First-principles data

With r2SCAN+SOC, we obtain for Tl2HI2 (space group No. 12) a spin-orbit-induced spin splitting in the valence band of 0.00 meV, a spin-splitting coefficient αVB of 0.00 eV Å, a conduction-band spin splitting of 0.00 meV and a spin-splitting coefficient αCB of 0.00 eV Å.
With r2SCAN+SOC, we obtain for C7H14BrNO (space group No. 2) a spin-orbit-induced spin splitting in the valence band of 0.00 meV, a spin-splitting coefficient αVB of 0.00 eV Å, a conduction-band spin splitting of 0.00 meV and a spin-splitting coefficient αCB of 0.00 eV Å.
With r2SCAN+SOC, we obtain for C14H15N3S (space group P-1) a spin-orbit-induced spin splitting in the valence band of 0.00 meV, a spin-splitting coefficient αVB of 0.00 eV Å, a conduction-band spin splitting of 0.00 meV and a spin-splitting coefficient αCB of 0.00 eV Å.
With r2SCAN+SOC, we obtain for La2OS2 (space group No. 62) a spin-orbit-induced spin splitting in the valence band of 0.00 meV, a spin-splitting coefficient αVB of 0.00 eV Å, a conduction-band spin splitting of 0.00 meV and a spin-splitting coefficient αCB of 0.00 eV Å.
Calculations on ordered K0.5Li0.5AlCl4 (space group No. 148) with r2SCAN+SOC yield a spin-orbit-induced spin splitting in the valence band of 0.00 meV, a spin-splitting coefficient αVB of 0.00 eV Å, a conduction-band spin splitting of 0.00 meV and a spin-splitting coefficient αCB of 0.00 eV Å.
Calculations on Y(HSeO3)(SeO3)·2H2O (space group P212121) with r2SCAN+SOC yield a spin-orbit-induced spin splitting in the valence band of 0.00 meV and a conduction-band spin splitting of 14 meV.
With r2SCAN+SOC, we obtain for MgGa2SnN4 (space group No. 121) a spin-orbit-induced spin splitting in the valence band of 0.00 meV and a conduction-band spin splitting of 0.00 meV.
With r2SCAN+SOC, we obtain for C12H10Cl2N2Zn (space group No. 2) a spin-orbit-induced spin splitting in the valence band of 0.00 meV, a spin-splitting coefficient αVB of 0.00 eV Å, a conduction-band spin splitting of 0.00 meV and a spin-splitting coefficient αCB of 0.00 eV Å.